- Zr8Co3Ni [P422]: DFT-r2SCAN heat of formation -0.21 eV per atom
- HfTaC2 [Pmmn]: DFT-HSE06 (remark: doubtful: it includes the strain energy of another functional's geometry) heat of formation -0.94 eV per atom